DFT results

Formula & Symmetry & System & Theory & Remark & Result \\
\hline
tetragonal EuAgTeF & P4/nmm, #129 & - & HSE06 & - & largest local spin magnetic moment μ$_{spin}$ 6.886 Bohr magnetons \\
hexagonal BaSr$_{5}$Zr$_{6}$O$_{18}$ & P$\bar{6}$m2, #187 & - & PBEsol & - & ΔE$_{f}$ -3.3 eV atom⁻¹ \\
ordered Cd0.2Hg0.8S0.2Se0.2Te0.6 & Cm & - & SevenNet-0 (machine-learned potential) & - & polycrystalline shear modulus in the Voigt-Reuss-Hill approximation 8.61 GPa; Hill-averaged Young's modulus 23.84 GPa; max. Γ phonon freq. (computed cell) 209.1 cm⁻¹; Cd$_{5}$SSeTe$_{3}$–Hg$_{5}$SSeTe$_{3}$ mixing energy (Cm endmembers as reference) -8.319 meV per atom; Poisson's ratio from the Hill-averaged bulk and shear moduli 0.384; v$_{L}$ (polycrystal) 2.558 km s⁻¹ \\
hexagonal ordered W$_{0.25}$Mo$_{0.75}$Se$_{2}$ & P$\bar{6}$m2, #187 & +1.5% strain applied along the [11$\bar{2}$0] axis & PET-OMAD-S+D3(BJ) (machine-learned potential) & - & volume per atom 19 A^3/atom \\
Al3AsSb2 & P3m1 & - & PET-OMat-S (machine-learned potential) & - & elastic stiffness coefficient c$_{44}$ 27.14 GPa; Poisson's ratio from the Hill-averaged bulk and shear moduli 0.257; empirically estimated Vickers hardness 4.617 GPa; v$_{L}$ (polycrystal) 4.862 km s⁻¹; polycrystalline transverse sound velocity 2.780 km s⁻¹; Debye temperature from elastic wave velocities 303.1 K \\
hexagonal HfZr$_{2}$ & P6/mmm, #191 & - & HSE03 & - & electronic DOS in a window of about ±0.2 eV centered on the Fermi energy 0.568 states/eV per atom; average Fermi velocity 3.545 10⁵ m/s \\
LaAuZn2 & R3m & - & PBEsol & - & ΔE$_{f}$ -0.4 eV atom⁻¹ \\
tetragonal ZrTi$_{2}$Ru & P4/mmm, #123 & - & PET-OMat-S (machine-learned potential) & - & min. optical phonon freq. at Γ (imag. as negative) 134.8 cm⁻¹ \\
hexagonal CaAg$_{2}$Sn$_{3}$ & P6/mmm, #191 & - & HSEsol & - & electronic DOS in a window of about ±0.2 eV centered on the Fermi energy 0.253 states/eV per atom; polycrystalline shear modulus in the Voigt-Reuss-Hill approximation 11.44 GPa; Hill-averaged Young's modulus 32.25 GPa; elastic stiffness coefficient c$_{11}$ 92.51 GPa; elastic stiffness coefficient c$_{12}$ 41.59 GPa; elastic stiffness coefficient c$_{13}$ 36.42 GPa \\
cubic perovskite BaSiO$_{3}$ & - & - & rigid-ion Morse (force field) & - & v$_{L}$ (polycrystal) 6.947 km s⁻¹; polycrystalline transverse sound velocity 3.508 km s⁻¹; Debye temperature from elastic wave velocities 521.1 K \\
trigonal SrMgCu$_{2}$Cd$_{2}$ & P$\bar{3}$m1, #164 & - & HSE06 & - & bulk modulus 44 GPa \\
monoclinic NbNi & P2$_{1}$/m, #11 & - & r2SCAN & - & min. optical phonon freq. at Γ (imag. as negative) 95.57 cm⁻¹ \\
cubic HfNH & F$\bar{4}$3m, #216 & - & rev-vdW-DF2 & - & calculated lowest direct band-gap energy E$_{dir}$ 2.247 eV \\
orthorhombic ScRuGa & Imma, #74 & - & r2SCAN & - & a 5.208 angstrom; unit-cell edge length b 5.486 angstrom; unit-cell parameter c 6.868 angstrom; ρ$_{calc}$ 7.303 g/cm³; mean NN distance 2.646 angstrom \\
tetragonal LaY$_{2}$In & P4/mmm, #123 & - & PBEsol & - & ΔE$_{f}$ -0.3 eV atom⁻¹ \\
A15 Cr$_{3}$Si & - & -3.6% (110) biaxial strain, out-of-plane dimension fixed & PBEsol & without LO-TO splitting & highest optical phonon frequency at Γ 498 cm⁻¹ \\
tetragonal TaRu$_{2}$Co & P4/mmm, #123 & - & PET-OMat-S (machine-learned potential) & - & min. optical phonon freq. at Γ (imag. as negative) 118.0 cm⁻¹ \\
trigonal LaAuZnP$_{2}$ & P3m1, #156 & in the LaAuZnAs$_{2}$ lattice & HSE06 & - & min. optical phonon freq. at Γ (imag. as negative) 54.30 cm⁻¹ \\
trigonal Ag$_{2}$Ga$_{2}$STe$_{3}$ & P3m1, #156 & - & r2SCAN+D3(BJ) & - & electronic DOS in a window of about ±0.2 eV centered on the Fermi energy 0.657 states/eV per atom \\
rhombohedral KY$_{2}$FeO$_{6}$ & R$\bar{3}$, #148 & - & CHGNet 0.3.0+D3(BJ) (machine-learned potential) & - & volume per atom 14 A^3/atom \\
orthorhombic Ga$_{3}$AsBi$_{2}$ & Cmc2$_{1}$, #36 & - & PBEsol & - & Debye temperature from elastic wave velocities 212.3 K \\
tetragonal HfSe & I4$_{1}$md, #109 & - & LDA & without LO-TO splitting & highest optical phonon frequency at Γ 234 cm⁻¹ \\
trigonal Al$_{3}$PAsSb & P3m1, #156 & - & PBEsol & - & ΔE$_{f}$ -0.3 eV atom⁻¹ \\
orthorhombic WPt$_{2}$Cu & Pmmm, #47 & - & optB88-vdW & - & ΔE$_{f}$ -0.2 eV atom⁻¹ \\